- Cr1 O5 P1 Zn1 (space group C2/c, No. 15): r²SCAN+U mean Bader basin volume (Zn) 10.9 Å³, mean Bader basin volume (Cr) 7.7 Å³, mean Bader basin volume (P) 2.9 Å³, mean Bader basin volume (O) 13.7 Å³
- RaPuS3 (space group Pnma): r²SCAN+rVV10 energy above hull 0.0 meV/atom, cohesive energy 5.00 eV/atom, density 6.65 g/cm³, formation energy with spin-orbit coupling -2.102 eV/atom
- Fe4 Mn1 Ni15 (space group P4/mmm, No. 123): r2SCAN meta-GGA computed band gap 0.00 eV
- BiMoO4F (space group C2/m): r2SCAN meta-GGA electrons per atom (filled shells, Bi 6s) 1.8, band centre from the valence band top (filled shells, Bi 6s) -7.33 eV, electrons per atom (filled shells, Bi 6p) 1.1, band centre from the valence band top (filled shells, Bi 6p) -4.03 eV, electrons per atom (filled shells, Mo 4d) 3.4, band centre from the valence band top (filled shells, Mo 4d) -3.85 eV